Calculated properties

- ZrO2:Mg (Pca2₁, 6.25% cation-site substitution, 3.12% of O sites vacant for charge balance), (001) film, equibiaxial strain +2%, one SQS realization, cell contents Zr30Mg2O62: r2SCAN+rVV10 mean Born effective charge of Mg 2.28 e, mean Born effective charge of Zr 5.29 e, mean Born effective charge of O -2.63 e
- P21/c HfO2 with 3.12% of the cations replaced by Mg, charge-balanced by O vacancies at 1.56% site concentration, Hf31MgO63 SQS supercell, one configuration, matched to the polar phase's (001) plane at 0% biaxial strain, own lowest-energy orientation: r2SCAN+rVV10 mean Born effective charge of Mg 2.27 e, mean Born effective charge of Hf 5.10 e, mean Born effective charge of O -2.55 e
- P21/c ZrO2 with 3.12% of the cations replaced by Mg, charge-balanced by O vacancies at 1.56% site concentration, Zr31MgO63 SQS supercell, one configuration, matched to the polar phase's (111) plane at +2% biaxial strain, own lowest-energy orientation: r2SCAN+rVV10 mean Born effective charge of Mg 2.30 e, mean Born effective charge of Zr 5.28 e, mean Born effective charge of O -2.64 e
- tetragonal (P42/nmc) phase of Hf0.5Zr0.5O2 doped with Mg on 3.12% of cation sites, with 1.56% of the O sites vacant for charge compensation, Zr16Hf15MgO63 SQS supercell, one configuration, matched to the polar phase's (111) plane at -3% biaxial strain, own lowest-energy orientation: r2SCAN+rVV10 (remark: the tetragonal cell is distorted, and is tetragonal only on average) mean Born effective charge of Mg 2.28 e, mean Born effective charge of Hf 5.06 e, mean Born effective charge of Zr 5.22 e, mean Born effective charge of O -2.57 e
- tetragonal (P42/nmc) phase of ZrO2 doped with Mg on 6.25% of cation sites, with 3.12% of the O sites vacant for charge compensation, zero external stress, random alloy modelled by one Zr30Mg2O62 SQS: r2SCAN+rVV10 mean Born effective charge of Mg 2.27 e, mean Born effective charge of Zr 5.36 e, mean Born effective charge of O -2.67 e